Simulation summary

Task: estimate the HSE06-D3(BJ)//r2SCAN+rVV10 with a CCSD(T) cluster correction result for the etch step (*Si)2SiBr2 + Br(g) → (*Si)SiBr3 + *Si• (Br• breaking the Si-Si back bond; once the site has reacted with 1 HBr) on Si(111) covered by 1 ML H (one per top Si atom) (1.15 nm² cell) (remark: not checked against measurements; the path was followed in a higher electronic state; without the halogen atom's spin-orbit coupling).
Answer: ΔE from the separated reactants to the product -0.90 eV

Q: What does RPBE//rev-vdW-DF2 give for the reaction IrO(hfac)* → IrO* + hfac* on Ir(211) (hfac: hexafluoroacetylacetonate) (remark: this method puts whole depositions too far uphill)?
A: The reaction energy at infinite separation of the adsorbed species is -1.07 eV.